WC run on AgAu3 [Pm-3m], on the lattice of CuAu3 finished: calculated band-gap energy = 0.00 eV
PBE run on Cu2SbBi [No. 187] finished: calculated band-gap energy = 0.00 eV
PBE+D3(BJ) run on AlB2-type CaSi2 [P6/mmm] finished: calculated band-gap energy = 0.00 eV; vs observed: CaSi2 (Cc type, tetragonal): band gap = 0 eV (a metal, no gap)
RPBE run on magnesite (MgCO3) finished: calculated band-gap energy = 4.93 eV